Q: What does harmonic transition-state theory on RPBE//rev-vdW-DF2 give for the reaction Zr(CH3NCH2)(N(CH3)2)* → Zr(N(CH3)2)* + CH3NCH2* on Al-terminated D023-ZrAl3(110)?
A: The lg(k_fwd/s⁻¹) at 200 °C is 3.5, the lg(k_fwd/s⁻¹) at 300 °C is 5.4, the lg(k_fwd/s⁻¹) at 400 °C is 6.7 and the log10 of the site-normalized backward rate constant in s⁻¹ at unit coverages, 300 °C is 10.3.

Q: What does harmonic transition-state theory on r2SCAN+rVV10//rev-vdW-DF2 give for dissociation of Rh(acac)(CO)2* into Rh(CO)2* and acac* on Rh(211) holding 7.9 O adatoms per nm² (1.78 nm² cell, acac: acetylacetonate) (remark: the same calculation in rev-vdW-DF2 missed its lab check on clean surfaces' barriers; the surface itself rearranges; DFT didn't follow the whole path; the slab's lower magnetic state isn't used; may be too fast, as any rise to the separated fragments isn't counted)?
A: The lg(k_fwd/s⁻¹) at 200 °C is 6.4, the lg(k_fwd/s⁻¹) at 300 °C is 7.5, the lg(k_fwd/s⁻¹) at 400 °C is 8.2 and the common logarithm of the reaction probability per surface collision from the gas phase at 300 °C, layer blocking not included is 0.0.

Task: estimate the harmonic transition-state theory on rev-vdW-DF2 result for the bond-breaking step CCCCC* → CCC* + C2* on the Al/Cu-terminated (101) slab of θ-CuAl2 (remark: this method missed its lab check on barriers; the surface itself rearranges).
Answer: lg(k_fwd/s⁻¹) at 200 °C -3.9, lg(k_fwd/s⁻¹) at 300 °C -1.0, lg(k_fwd/s⁻¹) at 400 °C 1.1 and log10 of the site-normalized backward rate constant in s⁻¹ at unit coverages, 300 °C 1.5

Task: estimate the harmonic transition-state theory on RPBE//rev-vdW-DF2 result for the elementary step SiClCH2CHCH2* → SiCH2CHCH2* + Cl* at the Co/Si-terminated (110) surface of CoSi2 (remark: the surface itself rearranges).
Answer: lg(k_fwd/s⁻¹) at 200 °C 7.2, lg(k_fwd/s⁻¹) at 300 °C 8.4 and lg(k_fwd/s⁻¹) at 400 °C 9.2

Task: estimate the harmonic transition-state theory on rev-vdW-DF2 result for the reaction Ir(EtCp)(cod)* → Ir(cyclo[CCH2CH2CHCHCH2CH2CH])(EtCp)* + H* on Ir(211) precovered with 7.7 CO per nm² (1.82 nm² cell, cod: 1,5-cyclooctadiene) (remark: this method missed its lab check on clean surfaces' barriers; the barrier may be too high, as the path starts above the reactants' lowest state; may be too fast, as any rise to the separated fragments isn't counted).
Answer: lg(k_fwd/s⁻¹) at 200 °C -5.6, lg(k_fwd/s⁻¹) at 300 °C -2.4 and lg(k_fwd/s⁻¹) at 400 °C -0.2

Q: What does harmonic transition-state theory on RPBE//rev-vdW-DF2 give for the reaction Ni(dmap)* → Ni* + dmap* on Al/Ni-terminated NiAl(110) precovered with 5.3 Al(CH3) per nm² (0.94 nm² cell, dmap: 1-dimethylamino-2-propoxide) (remark: the saddle has no imaginary mode on a rigid slab; a lower path may have been missed; DFT didn't follow the whole path)?
A: The lg(k_fwd/s⁻¹) at 200 °C is 9.8, the lg(k_fwd/s⁻¹) at 300 °C is 10.4 and the lg(k_fwd/s⁻¹) at 400 °C is 10.8.

Q: What does harmonic transition-state theory on rev-vdW-DF2 give for the reaction Cu(hfac)2* + O* → Cu(hfac)* + CF3C(O)2CHC(CF3)O* on Cu(111) (hfac: hexafluoroacetylacetonate) (remark: this method missed its lab check on barriers; only an estimate, as no saddle converged)?
A: The log10 of the forward rate constant in site⁻¹ s⁻¹ at 200 °C and unit coverages is 3.8, the log10 of the forward rate constant in site⁻¹ s⁻¹ at 300 °C and unit coverages is 5.2, the log10 of the forward rate constant in site⁻¹ s⁻¹ at 400 °C and unit coverages is 6.2 and the log10 of the site-normalized backward rate constant in s⁻¹ at unit coverages, 300 °C is 5.9.

Task: estimate the harmonic transition-state theory on r2SCAN+rVV10//rev-vdW-DF2 result for the reaction SiH2Cl2* → SiHCl2* + H* on Ru/Si-terminated CsCl-type RuSi(110) with 2.1 trimethylenemethane (tmm) per nm² preadsorbed (0.97 nm² cell, tmm: trimethylenemethane) (remark: the same calculation in rev-vdW-DF2 missed its lab check on clean surfaces' barriers; the surface itself rearranges; the layer rearranges into a higher form than its reference, and a lower one may exist; an adsorbed state may be short-lived; it may split as it lands).
Answer: lg(k_fwd/s⁻¹) at 200 °C 10.8, lg(k_fwd/s⁻¹) at 300 °C 11.2 and lg(k_fwd/s⁻¹) at 400 °C 11.6

Q: What does harmonic transition-state theory on rev-vdW-DF2 give for the reaction Zr(N(CH3)2)3(Cp)* → Zr(CH3NCH2)(N(CH3)2)2(Cp)* + H* on Si-terminated ZrSi2(021) (axes c < a < b) (remark: this method missed its lab check on barriers; no saddle was found on the path)?
A: The lg(k_fwd/s⁻¹) at 200 °C is 5.8, the lg(k_fwd/s⁻¹) at 300 °C is 7.2, the lg(k_fwd/s⁻¹) at 400 °C is 8.2, the log10 of the site-normalized backward rate constant in s⁻¹ at unit coverages, 300 °C is -0.5 and the log₁₀ of the surface reaction probability per collision from the gas phase at 300 °C is -2.2.

Task: estimate the harmonic transition-state theory on r2SCAN+rVV10//rev-vdW-DF2 result for N(CH3)2* + SiI3* formation from SiI3N(CH3)2* on the (210) plane of HfSi with a terminating Si layer (unit cell edges b < c < a) (remark: the same calculation in rev-vdW-DF2 missed its lab check on barriers; an adsorbate has partly split; it probably has a faster way to split; only an estimate, as no saddle converged).
Answer: lg(k_fwd/s⁻¹) at 200 °C 9.0, lg(k_fwd/s⁻¹) at 300 °C 9.5, lg(k_fwd/s⁻¹) at 400 °C 9.9 and log10 of the site-normalized backward rate constant in s⁻¹ at unit coverages, 300 °C 5.2

Q: What does harmonic transition-state theory on RPBE//rev-vdW-DF2 give for the elementary step CH3OH* → CH2OH* + H* over Mo(321) in the presence of 1.2 adsorbed PhEt molecules per nm² (1.67 nm² cell, PhEt: ethylbenzene)?
A: The lg(k_fwd/s⁻¹) at 200 °C is 4.8, the lg(k_fwd/s⁻¹) at 300 °C is 6.2, the lg(k_fwd/s⁻¹) at 400 °C is 7.1 and the log10 of the site-normalized backward rate constant in s⁻¹ at unit coverages, 300 °C is 0.1.

Task: estimate the harmonic transition-state theory on r2SCAN+rVV10//rev-vdW-DF2 result for the decomposition of CH2NH2* into CH2NH* and H* over Ni/Si-terminated NiSi(010) (lattice constants ordered b < a < c) (remark: the same calculation in rev-vdW-DF2 missed its lab check on barriers).
Answer: lg(k_fwd/s⁻¹) at 200 °C 4.9, lg(k_fwd/s⁻¹) at 300 °C 6.3, lg(k_fwd/s⁻¹) at 400 °C 7.3 and log10 of the site-normalized backward rate constant in s⁻¹ at unit coverages, 300 °C 2.4

Q: What does harmonic transition-state theory on r2SCAN+rVV10//rev-vdW-DF2 give for MoO2Br2* → MoO2Br* + Br* on the Si-terminated Mo3Si(110) surface with 7.4 CH3/nm² preadsorbed (1.35 nm² cell) (remark: the same calculation in rev-vdW-DF2 missed its lab check on clean surfaces' barriers; the surface itself rearranges; the layer rearranges into a higher form than its reference, and a lower one may exist; the layer has a lower arrangement that the search missed; may be too fast, as any rise to the separated fragments isn't counted)?
A: The lg(k_fwd/s⁻¹) at 200 °C is 3.8, the lg(k_fwd/s⁻¹) at 300 °C is 5.3 and the lg(k_fwd/s⁻¹) at 400 °C is 6.3.

Q: What does harmonic transition-state theory on rev-vdW-DF2 give for SiH2SiH2SiH2(ads) → SiH2SiH2(ads) + SiH2(ads) on Mo5Si3(110) with Si termination (remark: this method missed its lab check on barriers; the saddle has no imaginary mode on a rigid slab)?
A: The lg(k_fwd/s⁻¹) at 200 °C is 3.9, the lg(k_fwd/s⁻¹) at 300 °C is 5.5, the lg(k_fwd/s⁻¹) at 400 °C is 6.5 and the log10 of the site-normalized backward rate constant in s⁻¹ at unit coverages, 300 °C is 6.8.

Task: estimate the harmonic transition-state theory on rev-vdW-DF2 result for the reaction CH4* → CH3* + H* on Al-terminated Ni2Al3(10-11) (remark: this method missed its lab check on barriers).
Answer: lg(k_fwd/s⁻¹) at 200 °C 0.0, lg(k_fwd/s⁻¹) at 300 °C 1.7, lg(k_fwd/s⁻¹) at 400 °C 2.9, log10 of the site-normalized backward rate constant in s⁻¹ at unit coverages, 300 °C -1.0 and log₁₀ of the surface reaction probability per collision from the gas phase at 300 °C -9.5

Task: estimate the harmonic transition-state theory on optB88-vdW//rev-vdW-DF2 result for the reaction Ru(PhEt)* → Ru(cyclo[C(CH2CH2)CHCHCHCHCH])* + H* on Ru(10-15) (PhEt: ethylbenzene) (remark: the same calculation in rev-vdW-DF2 missed its lab check on barriers; an adsorbate's ring lies on the surface, and has nearly left its metal).
Answer: lg(k_fwd/s⁻¹) at 200 °C 9.0, lg(k_fwd/s⁻¹) at 300 °C 9.6 and lg(k_fwd/s⁻¹) at 400 °C 10.1